Calculated properties

Within TASK on r2SCAN geometries, heavily doped GaSb (F-43m) with 1.56% substitution of Sb by Se ([Se] = 2.7×10²⁰ cm⁻³) (ordered neutral dopants, r2SCAN+rVV10 lattice parameters of the pristine host, spin-orbit coupling neglected) (remark: not checked against measurements) is found to have an E$_{F}$ − E$_{C}$ (rigid-band approximation, undoped host at the same electron concentration) of 0.431 eV and an electronic density of states at E$_{F}$ from the undoped band structure, rigidly filled with the same number of conduction electrons of 2e+21 per eV per cm³. Within HSE06, interstitial H near the interfaces of ZrO$_{2}$ on an interfacial SiO$_{2}$ layer on Si(001) (0.7 Å into the amorphous SiO2 from interface 1, the upper (001) face of Si against SiO2, bonded to 2 Si at charge +1, bonded to 1 Zr at charge -1) (remark: one site in one model; its depth differs with its charge; this method missed its lab check; includes rebonding) is found to have a mass-weighted structural difference between the equilibrium geometries in charge states +1 and -1 of 10.2 amu^½ Å. The Si–C complex (Si$_\text{Hf}$–C$_\text{O}$) in m-HfO$_{2}$ (4-coordinate O site, mean O–Hf bond length 2.20 Å, spin-only moments 1 μB (charge -1) and 0 μB (charge -2)) was studied in DD-r2SCAN (remark: one charge is never the lowest (negative U); such values missed their lab check), where its E$_{rel}$ (q = -1, from the q = -2 geometry) equals 1.11 eV, its electron–phonon coupling strength (Huang–Rhys factor) in charge state -1, from the geometry of charge state -2 equals 30, its 1D effective phonon energy ħΩ, charge -1, -1/-2 CCD equals 31 meV, its E$_{rel}$ (q = -2, from the q = -1 geometry) equals 1.12 eV, its electron–phonon coupling strength (Huang–Rhys factor) in charge state -2, from the geometry of charge state -1 equals 29 and its 1D effective phonon energy ħΩ, charge -2, -1/-2 CCD equals 33 meV. Within r2SCAN ΔSCF on HSE06 geometries, an O atom (bonded to 3 Al at 1.72 to 1.87 Å; 3.0 Å from the defect's centre; 2.9 Å into the amorphous Al2O3 from the interface at the Ga face (0001) of GaN) at interstitial H (charge -1; 4.2 Å into the amorphous Al2O3 from the interface at the Ga face (0001) of GaN) in a stack of Al$_{2}$O$_{3}$ layer on the (0001) surface of GaN (remark: atoms' shifts narrowly missed their lab check; one small model of the interface; the glass has partly ordered) is found to have an O 1s core-level shift relative to the same atom in the defect-free structure of -0.49 eV. The Ta–N complex (Ta$_\text{Hf}$–N$_\text{O}$) in ordered Hf$_{0.5}$Zr$_{0.5}$O$_{2}$ [Pc] (polar orthorhombic phase, Hf and Zr in alternate (001) planes, charge -2, on the O site with 2 Hf at 2.13 to 2.25 Å and 2 Zr at 2.13 to 2.26 Å, atom: N with 1 Ta at 1.98 Å, 2 Zr at 2.15 to 2.21 Å and 1 Hf at 2.21 Å, part of the defect) was studied in r²SCAN, where its ground-state Bader charge of N equals -1.66 e. Within RPBE//r2SCAN+rVV10, the reaction O-WF5* + MeOH → O-WF4(OMe)* + HF (co-reactant's ligand exchange; following O-H* + WF6 → O-WF5* + HF; the grafted W is bonded to one O of the surface) on α-cristobalite SiO2(101) with 4.9 single silanols per nm² (1.63 nm² cell) (remark: not checked against measurements) is found to have an E(pre-reaction complex) − E(surface) − E(gas-phase reactant) of -0.42 eV, a ΔE$_{rxn}$ (separated reactants → separated products) of 0.02 eV, a reaction energy ΔE$_{r}$ before product desorption, referenced to the separated reactants of -0.09 eV and a desorption energy of the gas-phase product of 0.11 eV. Within HSE06+D3(BJ)//r2SCAN+rVV10, isolated Pd_ad on Cl:Si(100)-(2×1) (one Si–Cl bond per dimer atom) (remark: the same calculation in r2SCAN+rVV10 missed its lab check on metal adatoms; the adatom is metastable, as it's lower once it enters or rearranges the surface) is found to have an adsorption energy referenced to the isolated gas-phase atom (negative if bound) of -3.506 eV. Within r²SCAN, an O atom (bonded to 3 In and 1 Zn; 3.77 Å from the defect) at an O vacancy with one H 4.4 Å away (charge +1; as H on metal; the missing O was bonded to 2 Ga and 1 Zn; the metals nearest to the vacant site are Ga at 1.8 Å, Ga at 2.0 Å, Zn at 2.7 Å, Zn at 2.9 Å and Zn at 3.2 Å) in melt-quenched amorphous InGaZnO$_{4}$ (quench rate 3 K/ps) (remark: such values missed their lab check; a learned potential made the glass; the sign means little, as η is near 1) is found to have a ¹⁷O C_Q of 2.30 MHz and a quadrupolar asymmetry parameter η$_{Q}$ of 0.94. Within RPBE//rev-vdW-DF2, Sc(acac)3 adsorbed on Al/Sc-terminated Al3Sc(111) precovered with 10.3 Sc per nm² (2.03 nm² cell, acac: acetylacetonate) (remark: the same calculation in rev-vdW-DF2 missed its lab check on clean surfaces; the surface itself rearranges; it may split as it lands; it binds differently on the clean surface) is found to have a ΔE$_{ads}$ relative to the clean surface (positive = weaker adsorption) of -7.15 eV. Within PBEsol on HSE06 geometries, Ge on Zr's site next to Ge on Zr's site in monoclinic ZrO2 [P21/c] (charge +1, spin 1/2, about Ci symmetry, nucleus: Zr with 7 O at 2.05 to 2.30 Å, 4.52 Å from the atom with the most spin, mean of 2 alike) is found to have an e²qQ/h (⁹¹Zr) of -26.5 MHz and a ∫(ρ↑ − ρ↓) dV over the atom's Voronoi cell of 0.001 electrons. Within DD-PBE0, interstitial H in amorphous In-Sc oxide (In:Sc = 5:1) (mean over sites) (remark: a learned potential made the glass; not checked against measurements; leaves out levels buried in the valence band, so may be too shallow; some of its traps are shallow in r2SCAN, and may ionise in a larger cell) is found to have a filled Kohn-Sham defect level relative to the conduction band minimum, charge -1, as a hydroxyl beside two trapped electrons of -1.48 eV. Within HSE06 on r2SCAN geometries, an O atom (bonded to 3 Zn; to 4 Zn without the defect; 2.07 Å from the defect) at interstitial H (charge -1; as a hydroxyl; nearest metals Zn at 2.4 Å, Zn at 2.4 Å, Zn at 2.5 Å, Zn at 2.6 Å and Zn at 2.6 Å) in amorphous In-Zn oxide (In:Zn = 1:5) (remark: such values missed their lab check; a learned potential made the glass; it may ionize in a larger cell; metals trap two of the electrons, and in HSE06 such forms are almost never as stable as charge +1; includes a lasting rearrangement of the glass) is found to have a ¹⁷O C_Q of 3.26 MHz.